Computed values

trigonal Al2Cr3TiC2 (space group P3m1), uniaxial [11-20] strain of +3% by MACE-MPA-0 (machine-learned potential) → average volume per atom 12 Å^3/atom